DFT results

Crystal & Space group & Case & Method & Theoretical minimum vertical band gap [eV] \\
\hline
matlockite-type BaFCl & P4/nmm & +1.6% biaxial strain in the (001) plane & PBE & 5.513 \\